r2SCAN meta-GGA gives chalcopyrite CuAlSe2 in I-42d a rise of the highest Raman-active line for 1% of linear compression of 12.8 cm⁻¹.